Computed values

* Ru(0001), with a full layer of H in fcc hollows, C atom (bonded to 2 C, and to 2 Ru of the surface) of intact adsorbed 3-hexyne, coverage 0.99 per nm²: r²SCAN ΔSCF on r²SCAN+rVV10 geometries (remark: not checked against measurements; at best metastable, as a reacted form is lower; a bond of the surface opens) core-level C 1s binding-energy shift (relative to C bonded to 2 C in gaseous hexyne, after adding the adsorbate-free surface's work function) -1.07 eV, initial-state part of the C 1s shift (relative to C bonded to 2 C in gaseous hexyne, after adding the adsorbate-free surface's work function) 2.48 eV, final-state (screening) part of the C 1s shift (relative to C bonded to 2 C in gaseous hexyne, after adding the adsorbate-free surface's work function) -3.55 eV